Q: What does CCSD(T) with measured sublimation enthalpies and rev-vdW-DF2's formation energy of the solid give for the reaction TaH3Cp2(g) + Si2H6(g) → TaSi2(s) + 2 CpH(g) + 7/2 H2(g)?
A: The reaction enthalpy at 298 K is -0.92 eV.

Task: estimate the r2SCAN ΔSCF on r2SCAN+rVV10 geometries result for a C atom (in C5H5FeO3; bonded to H, O and 2 C; one of 2 alike) of the adsorbed product of the step O-Fe(C5H5)* + O3 → O-Fe(C5H5O3)* (earlier: FeCp2 binds at O-H and loses Cp as CpH) on α-cristobalite SiO2(101) with 4.9 single silanols per nm² (coverage 0.61 per nm²) (remark: not checked against measurements; the product may have lower forms; less sure, as electrons probably drifted into a level that the hole pulls down).
Answer: core-level C 1s binding-energy shift (relative to C bonded to H, 2 C and Fe in gaseous FeCp2) 1.95 eV and final-state (screening) part of the C 1s shift (relative to C bonded to H, 2 C and Fe in gaseous FeCp2) -0.21 eV

Task: estimate the r2SCAN result for interstitial B at the Si-terminated NiSi2(111) ∥ Ta-terminated WC-prototype TaN(0001) coincidence interface (most stable interstitial site that displaces no host atom, one solute atom per 0.88 nm², matched at 7:12 surface cells, rotated by 10.9°, TaN strained by -1% and -1%) (remark: not checked against measurements; an idealized interface, with no sites tried inside the TaN).
Answer: E_seg relative to a bulk NiSi2 interstitial site (negative = bound) -3.32 eV

Q: What does r2SCAN-D4//ωB97X-D3(BJ) give for gaseous Co(CH3)(CO)3?
A: The ET − ES is 42.8 kJ mol⁻¹.

Q: What does RPBE//r2SCAN+rVV10 give for the ligand transfer F* + SiCl(CH3)3 → Cl* + SiF(CH3)3, which hands Cl to a top Sc atom (originally bonded to 5 F) on fivefold site of ScF3(100) (1.62 nm² supercell) (remark: r2SCAN+rVV10 missed its lab check on barriers; a more strongly bound state lies off this path)?
A: The Ea,overall (largest rise from any state to a later one, incl. desorption) is 1.24 eV.

Task: estimate the LDA on rescaled PBEsol geometries result for the (7 11 9) surface plane of titanium(III) nitride (TiN) in No. 225 (N-terminated (111) terraces with unreconstructed steps, runner-up edge termination in PBEsol at μ halfway between the pure-element limits, least-coordinated atom N with 2 neighbours, stoichiometric) (remark: not checked against measurements).
Answer: work function φ 6.90 eV

Task: estimate the LC-ωPBE-D3(BJ)/SMD//B3LYP-D4 result for the aqueous cleavage of the Si-C bond of Si(OH)F2-CH2SiH3 (a cluster model of SiC or SiCO) by water (helped by NH3) (explicit solvation by 3 further H2O, 1 mol dm⁻³ etchant, by an associative mechanism) (remark: this method missed its lab check).
Answer: Gibbs free energy of association of the separated reactants into the reactant complex at 25 °C -3.4 kJ mol⁻¹, Gibbs free energy of the first transition state (Si-O bond formation and H transfer) relative to the separated reactants at 25 °C 40.7 kJ mol⁻¹, ΔGIM relative to the sum of the isolated reactants (adduct intermediate, T = 25 °C) -7.1 kJ mol⁻¹, ΔG(isolated reactants → transition state 2) for Si–C cleavage accompanied by H transfer at 25 °C 139.7 kJ mol⁻¹ and relative free energy of the product complex (PC) at 25 °C, with the sum of the isolated reactants set to zero -91.2 kJ mol⁻¹

Task: estimate the RPBE result for indium at the (11-21)[1-100] symmetric tilt grain boundary in hcp ruthenium (one impurity atom per 0.84 nm²) (remark: the same calculation in r2SCAN missed its lab check).
Answer: impurity segregation energy from substitutional solution in bulk ruthenium, energetically most favourable site (negative if bound) -0.51 eV

Q: What does PBE0-D3(BJ)//ωB97X-D3(BJ) give for gas-phase SnF(hmds) → SnF + hmds (hmds: bis(trimethylsilyl)amido) (remark: not checked against measurements)?
A: The BDE at 0 K is 3.48 eV.

Q: What does r2SCAN+rVV10 give for the band of the Ge-Si stretch of SiH2 bonded to Cl and Ge (one mode per cell) at the reacting site before the step SiH2Cl* → SiH* + HCl(g) (at two bonded surface atoms (Ge-SiH2Cl and Ge-H)) on otherwise H-covered Si(110) (1.3 nm² cell) (remark: less sure, as it couples to atoms that were held)?
A: The wave number (harmonic) is 338 1/cm and the harmonic frequency of the deuterated isotopologue (D replacing H) is 326 1/cm.

Task: estimate the ωB97M-V/C-PCM//B3LYP-D4 result for aqueous Si-O scission with OH⁻ as the etching species (Si(OH)2F-OSiH3 cluster for SiO2) (explicit solvation by 4 further H2O, 1 mol dm⁻³ etchant, by an associative mechanism) (remark: this method missed its lab check).
Answer: Gibbs free energy of association of the separated reactants into the reactant complex at 25 °C -32.5 kJ mol⁻¹, G_rel of the 1st TS (Si–O formation with 2-fold H transfer, 25 °C, separated reactants as reference) 18.1 kJ mol⁻¹, ΔGIM relative to the sum of the isolated reactants (adduct intermediate, T = 25 °C) -28.8 kJ mol⁻¹, free energy of the second transition state (Si–O bond breaking) relative to the isolated reactants at 25 °C 10.8 kJ mol⁻¹ and relative free energy of the product complex (PC) at 25 °C, with the sum of the isolated reactants set to zero -25.6 kJ mol⁻¹

Q: What does r2SCAN on HSE06 geometries give for Al on Ga's site next to Li on Ga's site in beta-Ga2O3 in C2/m (charge -1, spin 1/2, on the Ga site with 4 O at a mean 1.84 Å and the Ga site with 6 O at a mean 2.00 Å, about C1 symmetry, nucleus: Al with 6 O at 1.78 to 2.05 Å, part of the defect, 4.31 Å from the atom with the most spin)?
A: The ²⁷Al nuclear quadrupole coupling constant (NQCC) is -7.43 MHz and the Voronoi spin population of the atom is 0.000 electrons.

Task: estimate the r2SCAN+rVV10//rev-vdW-DF2 result for bond scission in adsorbed SiH3F yielding SiH2F* + H* on the Ni/Si termination of NiSi(010) (Miller indices for b < a < c) (remark: not checked against measurements; a bond is so stretched that an adsorbate may be little more than its pieces).
Answer: ΔE of reaction with adsorbates at infinite separation -0.84 eV

Task: estimate the ωB97M-V//r2SCAN+rVV10 with a CCSD(T) cluster correction result for the reaction H(g) + CH3* → CH2* + H2(g) (abstraction by a radical) at a surface Si atom on otherwise H-covered 4H-SiC(0001) (a neighbouring Si bears H, 0.98 nm² cell) (remark: not checked against measurements).
Answer: adsorption energy before reaction (negative if bound) 0.02 eV, ΔE_rxn from the separated reactants to the separated products -0.10 eV, energy of the adsorbed products relative to the separated reactants, before desorption -0.15 eV and desorption energy of the gaseous product 0.05 eV

Q: What does HSE06 give for polar o-Hf0.25Zr0.75O2 with 6.25% of the cations replaced by Ti (zero external stress, one Zr23Hf7Ti2O64 SQS supercell, one domain, index 1 for the long axis and 3 for the polar axis, pointing along P relative to fluorite) (remark: not checked against measurements)?
A: The e33 is -1.73 C/m2, the e31 is -2.98 C/m2, the e32 is -2.13 C/m2, the e15 is -0.53 C/m2 and the e24 is 0.58 C/m2.

Task: estimate the HSE06 on r2SCAN+rVV10 geometries result for 2H-MoSe2 (P63/mmc) containing 2.0×10²¹ cm⁻³ substitutional I_Se defects (6.25% of Se sites) (bulk layered structure, periodically repeated neutral impurities, r2SCAN+rVV10 lattice of the pure host, spin-orbit coupling not included) (remark: not checked against measurements; unreliable, as the coarse k-mesh may polarize the carriers falsely; its carriers are neither clearly free nor bound).
Answer: net magnetisation per impurity atom 0.89 μ_B, site-projected magnetic moment of I 0.04 μ_B and magnetic moment on the neighbours of I 1.04 μ_B

Task: estimate the r2SCAN result for an O atom (bonded to 1 Ga and 2 Zn; 3.91 Å from the defect) at an O vacancy holding one H (charge +1; as H on metal; the missing O was bonded to 2 Ga and 1 Zn; nearest metals Ga at 1.7 Å, Zn at 3.0 Å, Ga at 3.0 Å, Ga at 3.2 Å and Ga at 3.5 Å) in gallium zinc oxide (amorphous, 2 Ga per 1 Zn) (remark: not checked against measurements; a learned potential made the glass; includes a lasting rearrangement of the glass; without the cell's charged background, about 0.2 eV higher per unit of positive charge; with the core hole its sign may differ).
Answer: initial-state O 1s binding energy relative to the average for oxygen in the defect-free film -0.29 eV and ΔEB(O 1s, initial state) with respect to the same site in the defect-free cell -0.06 eV

Q: What does PBEsol give for perovskite SrZrO3 with 1 Mg for Zr and 2 Nb for Zr in 8 formula units (lowest arrangement found, stress-free, space group P-1, pseudocubic axes a ≤ b ≤ c) (remark: the same calculation in PBEsol on the r2SCAN+rVV10 structure missed its lab check)?
A: The clamped-ion permittivity ε∞,a is 4.75, the optical dielectric constant along the b axis is 4.72 and the cc component of the high-frequency dielectric tensor ε∞ is 4.74.

Q: What does r2SCAN with HSE06 band edges give for Cd on Nb's site in B-Nb2O5 in C2/c (in the growth that favours it most, with chemical potentials relative to the elements of -2.15 eV for Cd and -7.36 eV for Nb) (remark: not checked against measurements)?
A: The energy of formation for net charge +3 with the electron chemical potential at the VBM is 1.54 eV, the energy of formation for net charge +2 with the electron chemical potential at the VBM is 2.42 eV, the energy of formation for net charge +1 with the electron chemical potential at the VBM is 3.51 eV, the energy of formation for net charge 0 with the electron chemical potential at the VBM is 5.30 eV, the energy of formation for net charge -1 with the electron chemical potential at the VBM is 7.14 eV and the energy of formation for net charge -2 with the electron chemical potential at the VBM is 8.31 eV.

Q: What does rev-vdW-DF2//r2SCAN+rVV10 give for the removal of one surface atom as ZrCl3(g) on initially bare ZrN(100), after adsorbing 14.3 Cl per nm² (0.84 nm² cell) (remark: not checked against measurements; a rebuilt layer, which a real surface needn't reach; an upper bound; its electronic state is in doubt; the slab may be too thin; this coverage is unstable against its neighbours, or a lower structure was missed)?
A: The removal energy at the easiest site found, with any ligands taken from the surface is 2.76 eV.

Task: estimate the r2SCAN result for an O atom (bonded to 3 In and 1 Ga; 2.69 Å from the defect) at interstitial H (charge -1; as a hydroxyl; nearest metals In at 2.5 Å, Ga at 2.7 Å, In at 2.8 Å, In at 2.8 Å and In at 3.1 Å) in amorphous In-Ga oxide (In:Ga = 3:1) (remark: such values missed their lab check; a learned potential made the glass; metals trap two of the electrons, and in HSE06 such forms are almost never as stable as charge +1).
Answer: ¹⁷O NMR quadrupolar coupling parameter C_Q 2.72 MHz and EFG tensor asymmetry 0.45

Task: estimate the HSE06 ΔSCF on r2SCAN+rVV10 geometries result for a C atom (in C3H7Cl2Si; bonded to 2 H, C and Si) of reacted Si(nPr)Cl3 (split into C3H7Cl2Si (on Cu and O) and Cl (on Cu)) on bare Cu2O(111) surface (0.81 nm⁻² coverage) (remark: not checked against measurements; another termination may be more stable; the surface is metastable, as it has a lower form; includes a rearrangement of the slab; other products may be lower).
Answer: core-level C 1s binding-energy shift (relative to C bonded to 2 H, C and Si in gaseous Si(nPr)Cl3) -0.58 eV

Task: estimate the PBEsol on r2SCAN geometries result for Si_i in amorphous Cu50Zr50 (relaxed from the largest voids, site-averaged) (remark: not checked against measurements; a learned potential made the glass).
Answer: insertion energy relative to bulk Si -1.23 eV and dissolution energy at the saddle point of the lowest-barrier hop, relative to bulk Si -0.38 eV

Task: estimate the harmonic transition-state theory on optB88-vdW//rev-vdW-DF2 result for the decomposition of CH3CHCHC* into CH2CHCHC* and H* over Si/Ti-terminated TiSi2(131) in the C54 phase (lattice constants ordered a < b < c) (remark: the same calculation in rev-vdW-DF2 missed its lab check on barriers).
Answer: log10 k_fwd (s⁻¹) at 200 °C 7.5, log10 k_fwd (s⁻¹) at 300 °C 8.4, log10 k_fwd (s⁻¹) at 400 °C 9.1 and log10 of the reverse rate constant in s⁻¹ at 300 °C, per site at unit coverages 8.7

Task: estimate the HSE06 result for N incorporated on the O sublattice neighboring Si incorporated on the Hf sublattice (N_O–Si_Hf) in hafnium zirconate (HfZrO4) in No. 7 (polar orthorhombic phase, Hf and Zr in alternate (001) planes, charge +2, spin 1/2, on the O site with 2 Hf and 2 Zr at a mean 2.19 Å, about C1 symmetry, nucleus: N with 1 O at 1.36 Å, 1 Si at 1.81 Å and 1 Zr at 2.39 Å, part of the defect and with the most spin).
Answer: ¹⁴N HFC principal value Aii (lowest in magnitude) -0.93 MHz, ¹⁴N principal hyperfine coupling constant (middle by magnitude) -3.24 MHz, principal ¹⁴N hyperfine coupling constant of largest magnitude 113 MHz and core spin-polarisation contribution to the ¹⁴N Fermi contact term -38.3 MHz

Task: estimate the r2SCAN result for an OH-treated Ga dangling bond (N3 back-bonded) near the SiO2/Al0.25Ga0.75N interface on the polar faces (0.6 Å from interface 1 on the Al0.25Ga0.75N side, metal-face Al0.25Ga0.75N(0001) in contact with SiO2) (remark: one site in one model; the passivant also bonds to other atoms; this method missed its lab check).
Answer: O-H bond distance, charge state 0 0.972 Å, harmonic O-H stretch frequency at charge 0 3601 1/cm, anharmonic ν̃(O–H) stretch, charge state 0 3384 1/cm, harmonic vibrational frequency of the O-D stretch, charge 0 2621 1/cm and anharmonic O–D stretching-mode wavenumber (q = 0) 2507 1/cm

Q: What does HSE06 give for C on Si's site next to Ti on Si's site in β-Si3N4 in P63/m (in its lowest form at each charge) (remark: the supercell may bias an open shell's anisotropy; its two charges lie on unlike sites or axes; not checked against measurements)?
A: The defect level E(0/-1) − Ev, hydrostatic strain with ΔV/V₀ = -1.5% is 3.540 eV, the defect level E(0/-1) − Ev, hydrostatic strain with ΔV/V₀ = +1.5% is 3.189 eV, the (0/-1) charge transition level above the VBM at +2% biaxial strain in the (001) plane is 2.688 eV, the defect level E(0/-1) − Ev in the most stable orientation, uniaxially stressed along [100] to -1% strain is 3.406 eV and the defect level E(0/-1) − Ev in the most stable orientation, uniaxially stressed along [100] to +1% strain is 3.220 eV.

Q: What does r2SCAN give for an O atom (bonded to 3 In and 1 Zn; 3.90 Å from the defect) at an O vacancy holding one H (charge +1; as H on metal; the missing O was bonded to 4 Zn; nearest metals Zn at 1.9 Å, Zn at 1.9 Å, Zn at 1.9 Å, Zn at 2.2 Å and Ga at 3.4 Å) in amorphous multicomponent oxide with In, Ga and Zn cations in a mole ratio of 5:1:6 (remark: not checked against measurements; a learned potential made the glass; without the cell's charged background, about 0.2 eV higher per unit of positive charge; with the core hole its sign may differ)?
A: The initial-state O 1s binding energy relative to the average for oxygen in the defect-free film is -0.37 eV and the ΔEB(O 1s, initial state) with respect to the same site in the defect-free cell is 0.01 eV.

Task: estimate the RPBE result for a 5-atom Zn cluster on θ-TaN(0001) terminated by one monolayer of NH in the next N positions (before reaction with the surface) (remark: the same calculation in r2SCAN+rVV10 missed its lab check; a larger cell may hold a lower, longer shape; an idealized termination).
Answer: ΔE(upright or heaped − flat-lying) 0.13 eV

Q: What does r2SCAN give for Sc incorporated on the Hf sublattice neighboring Sc incorporated on the Hf sublattice (Sc_Hf–Sc_Hf) in hafnium(IV) oxide (HfO2) in No. 29 (ground-state configuration in each charge state) (remark: not checked against measurements)?
A: The relaxation volume in charge state 0 is 3.7 Å3, the formation energy sensitivity to equibiaxial tensile strain in the (001) plane for the defect with charge 0, ∂E_form/∂ε is 5 meV/% and the ∂E_form/∂ε for [100] uniaxial loading with free lateral relaxation, tensile strain positive, charge 0 is 53 meV/%.

Task: estimate the rev-vdW-DF2 result for cyclo[CCHCHCHCHCH] adsorbed on Rh(100).
Answer: net adsorbate charge (Bader partitioning of the electron density) -0.25 e, ΔΦ upon adsorption (1 adsorbate per 1.16 nm²) -0.76 eV and highest harmonic wavenumber of the adsorbate 3068 1/cm

Task: estimate the r2SCAN+rVV10 result for the etch step (*C)3CH + HCl(g) → (*C)3CCl + H2(g) (HCl replacing H) on diamond(111) bearing one H atom on each of its top C atoms (cell area 0.88 nm²) (remark: the saddle may be that of another motion; charges from the smooth valence density).
Answer: QTAIM charge of the reacting C atom in the transition state -0.04 e and QTAIM charge of the reacting Cl atom in the transition state -0.73 e